Simulation summary

Task: estimate the bond-order (force field) result for wurtzite ZnTe (space group P63mc) (+3% biaxial strain in the (11-20) plane).
Answer: lowest zone-center optical phonon frequency (negative if imaginary) 51.41 cm-1